DFT results

Crystal; Case; Functional; Remark; 0 K thermochemical limit for the reaction [eV]
reaction PF2Cl(g) + e⁻ → PF2⁺(g) + Cl(g) + 2e⁻; -; CCSD(T)//ωB97X-D3(BJ); not checked against measurements; 12.48
dissociative electron ionisation of an isolated SiH2FBr molecule giving neutral SiHFBr, H⁺ and 2 outgoing electrons; -; r2SCAN-D4//ωB97X-D3(BJ); not checked against measurements; 17.33
FeI2(CO)2⁺ (isomerized) + CO + 2e⁻ channel in electron-impact ionization of gas-phase FeI2(CO)3; -; r2SCAN-D4//ωB97X-D3(BJ); "not checked against measurements; a ground state's spin is unsure"; 9.49
the gas-phase ion-pair formation e⁻ + GeOF2 → GeOF⁺ + F⁻ + e⁻; -; CCSD(T)//ωB97X-D3(BJ); not checked against measurements; 11.46
SbH2⁻ + SiH3⁺ ion-pair channel of gas-phase SbH2(SiH3) under electron impact; -; r2SCAN-D4//ωB97X-D3(BJ); not checked against measurements; 9.37
gas-phase electron-impact dissociative ionization CF3CH2CHF2 + e⁻ → CHF2⁺ + CF3CH2 + 2e⁻; parent molecule: 1,1,1,3,3-pentafluoropropane; CCSD(T)//ωB97X-D3(BJ); -; 12.74
dissociative electron ionisation of an isolated TaF3Cl molecule giving neutral TaF3, Cl⁺ and 2 outgoing electrons; -; ωB97M-V//ωB97X-D3(BJ); not checked against measurements; 17.06
the gas-phase dissociative electron attachment e⁻ + Hnacnac → CH3NHCCHC(CH3)NCH3 + CH3⁻; parent molecule: N,N'-dimethyl-2,4-pentanediimine (enamine); PBE0-D3(BJ)//ωB97X-D3(BJ); not checked against measurements; 4.30
gas-phase dissociative ionization e⁻ + SiMe3(nBu) → SiMe3⁺ + nBu + 2 e⁻; -; B2GP-PLYP-D3(BJ)//ωB97X-D3(BJ); not checked against measurements; 9.91
electron-impact dissociative attachment of HfF4(C2H4) gas forming HfF3(C2H4) and F⁻; -; r2SCAN-D4//ωB97X-D3(BJ); not checked against measurements; 2.67
gas-phase electron-impact dissociative ionization MoO2Cl(NH2) + e⁻ → NH2⁺ + MoO2Cl + 2e⁻; -; r2SCAN-D4//ωB97X-D3(BJ); not checked against measurements; 15.00
gas-phase dissociative ionization e⁻ + StBu → (CH3)2CS⁺ + CH3 + 2 e⁻; parent molecule: tert-butanethiyl radical; ωB97M-V//ωB97X-D3(BJ); not checked against measurements; 9.83
electron-impact dissociative attachment of PbOF2 gas forming PbF2 and O⁻; -; ωB97M-V//ωB97X-D3(BJ); not checked against measurements; -1.03
gas-phase dissociative electron attachment e⁻ + Ga(CH2tBu)Cl2 → Ga(CH2tBu)Cl + Cl⁻; -; PBE0-D3(BJ)//ωB97X-D3(BJ); not checked against measurements; 0.78
gas-phase ion-pair formation e⁻ + InMe2(NCO) → InMe(NCO)⁺ + CH3⁻ + e⁻; -; ωB97M-V//ωB97X-D3(BJ); not checked against measurements; 9.60
F-loss channel forming GaF(OH)⁻ in DEA to gaseous GaF2(OH); -; B2GP-PLYP-D3(BJ)//ωB97X-D3(BJ); not checked against measurements; 2.80